DFT results

With DFT-HSE06, we obtain for PtAu4 (I4/m, tetragonal) a volume of 17.0 A^3/atom.
With PET-OMAD-S (machine-learned potential), we obtain for B2 CaO an E − E_rocksalt of 460.2 meV atom⁻¹.